At the r2SCAN+rVV10 level, a shorted capacitor of polar (Pca21) ZrO2 (111) between Ag(111) electrodes (6 cation planes thick, fcc Ag strained to fit the film, abrupt single-domain model, polarization counted from cubic fluorite, at the interface that the polarization points away from) (remark: not checked against measurements; the electrode is strained by up to 6.2%) shows an O(film)–Ag(electrode) contacts per unit interface area of 6.6 per nm², a shortest O(film)–Ag(electrode) distance of 2.25 Å, an average O(film)–Ag(electrode) bond length of 2.38 Å, a Zr(film)–Ag(electrode) contacts per unit interface area of 21.9 per nm², a shortest Zr(film)–Ag(electrode) distance of 3.35 Å and an average Zr(film)–Ag(electrode) bond length of 3.65 Å.